Computed values

r2SCAN predicts that Mg3CdO4 in C2/m has a density of 5.015 g/cm³, a mean distance to the nearest neighbour of 2.112 Å, a lattice constant a of 10.22 Å, a lattice constant b of 3.062 Å, a lattice constant c of 5.358 Å and a β of the conventional cell of 100.1 °.

PBEsol gives Cs₂SnCl₂I₂ in I4/mmm an energy of formation of -1.49 eV/atom.

PBEsol predicts that the Fe-Ni-Al compound FeNi₃Al₄ in P4/mmm has a lowest optical phonon at the zone centre (negative if imaginary) of 123.9 cm⁻¹.

LAK predicts that WC-type ZrTe (-0.75% uniaxial strain along [11-20]) has a density of states within about 0.2 eV of the Fermi level of 0.143 states/eV per atom, an energy relative to the unstrained cell of 0.416 meV/atom and a uniaxial stress, positive in tension of -0.690 GPa.

rVV10 gives Sn₂SiS₂Se₄ in P3m1 a bulk modulus of 36 GPa.

mBEEF gives Hf₃TaC₂N₂ in Cmmm a density of states within about 0.2 eV of the Fermi level of 0.270 states/eV per atom.

LDA gives Rb3ClBr2 in P-3m1 (at 0.5 GPa) a calculated band gap of 4.33 eV.

AM05 predicts that rutile SnO₂ (+1.6% uniaxial strain along [110]) has a lowest optical phonon at the zone centre (negative if imaginary) of 117.6 cm⁻¹.

HISS gives Mg2ScSn in P4/mmm (at 6 GPa) a lowest optical phonon at the zone centre (negative if imaginary) of 166.3 cm⁻¹.

HSEsol+SOC predicts that MgCu₂SnSe₃Te in Cm has a volume of 24.8 Å³/atom.

PET-OMat-S (machine-learned potential) gives MgAg₂SbS₄ in I4̄2m a volume of 25.0 Å³/atom.

PBEsol+D3(BJ) gives InAl4P5 in Cm an energy of formation of -0.43 eV/atom.

PBEsol predicts that the Co-Ni compound CoNi₂ in I4/mmm (+1% biaxial strain in the (001) plane) has a calculated band gap of 0.00 eV.

r2SCAN-L gives the Pt-Sn compound Pt₇Sn in Fm3̄m an energy of formation of -0.18 eV/atom.

r2SCAN gives Au₂HPS₄ in P1 (+2% biaxial strain in the (001) plane) a longest distance from H to its first shell of neighbours of 1.352 Å and a strain normal to the (001) plane of -0.995 %.

r2SCAN gives ZnV₂O₆ (zinc vanadium oxide) in Amm2 (at 4 GPa) (remark: doubtful: the result may have an error that comes from the set-up or the analysis) a longest distance from V to its first shell of neighbours of 1.834 Å.